1. YZn2Ge2(1 1 0) slab (Cmcm, #63), thickness t = 7.8 Å: SG4 work function φ 4.00 eV
2. Ta5MoCo4 (P4/mmm, #123): PBEsol N(E) within ~0.4 eV of EF 1.117 states/eV per atom
3. Mg5ZnGe3O12 (P1, #1): PBEsol volume 13.4 Å³/atom
4. Y2Sc3InN6 (P2/m, #10), Sc_Y^0 defect, 24 atoms/cell: r2SCAN calculated widest band gap in the vicinity of the Fermi level 0.983 eV, calculated energy separation between the highest filled and lowest empty states 0.983 eV
5. Ca2Ni2Zn (Immm), (100) surface, 4.1 Å film: PET-OMat-S (machine-learned potential) surface energy per unit area 0.82 J m⁻²
6. Ti2Rh3 (I4/mmm, #139): HSE06 (remark: doubtful: it includes the strain energy of another functional's geometry) formation energy -0.92 eV/atom
7. SiC2N4 (Pn-3m, #224), Au_Si defect, substituted fraction x = 1/8: vdW-DF2 total magnetic moment per cell 3 μ_B, largest on-site spin moment 0.774 μ_B
8. Pt3S2Se2Te2 (P3m1, #156), Te_Pt^0 defect (next to 3 S and 3 Se), 36 atoms/cell: HSE06+D3(BJ) N(E) within ~0.4 eV of EF 0.207 states/eV per atom
9. Zr2Ni4GaSb(10-10) slab (P-3m1, #164), thickness t = 7.1 Å: PBEsol N(E) within ~0.2 eV of EF 0.790 states/eV per atom
10. ordered Ge0.5Si4.5C (Pmm2, #25), v_Si^0 defect (site 6 of 9), 48 atoms/cell: HSE06 N(E) within ~0.4 eV of EF 0.080 states/eV per atom
11. Ta2Nb5, (0001) slab, roughly 13 Å in thickness, a {111} face of the cubic parent, outermost tantalum substituted with molybdenum: PBEsol average nearest-neighbour interatomic distance 2.682 Å, geometric thickness (center to center of the outermost atoms) 11.41 Å, dNN between a substituted site and the rest of the film 2.441 Å
12. LaNiGe2 (Cmcm), (001) surface, 8.4 Å film: PBEsol work function φ 3.91 eV